Computed values

V_O+H complex in a-InZnO with In:Zn = 1:1, Fermi level at the conduction band minimum (CBM), statistics over 12 possible electron trap sites / HSE06 (relaxed in HSE06) (remark: a learned potential made the glass; not checked against measurements) / percentage of sites with q = +1 as the lowest-energy charge state 100 %
interstitial hydrogen in amorphous indium gallium zinc oxide (In:Ga:Zn = 4:2:3), Fermi level at the conduction band minimum (CBM), statistics over 24 possible electron trap sites / HSE06 hybrid DFT (remark: a learned potential made the glass) / percentage of sites with q = +1 as the lowest-energy charge state 100 %
oxygen vacancy occupied by one hydrogen atom in low-density amorphous InGaZnO4 (ρ = 4.75 g/cm³), Fermi level at the conduction band minimum (CBM), statistics over 23 possible electron trap sites / HSE06 (relaxed in HSE06) (remark: a learned potential made the glass; not checked against measurements) / percentage of sites with q = +1 as the lowest-energy charge state 78 % / percentage of sites with q = -1 as the lowest-energy charge state 17 % / percentage of sites with q = 0 as the lowest-energy charge state 4 %
V_O+H complex in a-InZnO with In:Zn = 1:2, Fermi level at the conduction band minimum (CBM), statistics over 21 possible electron trap sites / r2SCAN meta-GGA (remark: a learned potential made the glass; not checked against measurements) / percentage of sites with q = +1 as the lowest-energy charge state 100 %
interstitial hydrogen in amorphous indium gallium zinc oxide (In:Ga:Zn = 1:3:2), Fermi level at the conduction band minimum (CBM), statistics over 32 possible electron trap sites / r2SCAN meta-GGA (remark: a learned potential made the glass) / percentage of sites with q = +1 as the lowest-energy charge state 100 %
V_O+H complex in a-GaZnO with Ga:Zn = 1:2, Fermi level at the conduction band minimum (CBM), statistics over 21 possible electron trap sites / HISS (remark: a learned potential made the glass; not checked against measurements) / percentage of sites with q = +1 as the lowest-energy charge state 62 % / percentage of sites with q = -1 as the lowest-energy charge state 38 %
an O vacancy holding one H in amorphous In-Ga-Zn oxide (In:Ga:Zn = 1:3:6), 24 sampled sites that can trap electrons, Fermi level at the conduction band minimum / HSE06 (relaxed in HSE06) (remark: a learned potential made the glass; not checked against measurements) / percentage of sites with q = +1 as the lowest-energy charge state 100 %
interstitial H in amorphous In-Zn oxide (In:Zn = 1:5), 23 sampled sites that can trap electrons, Fermi level at the conduction band minimum / HSE06 (relaxed in HSE06) (remark: a learned potential made the glass) / percentage of sites with q = +1 as the lowest-energy charge state 100 %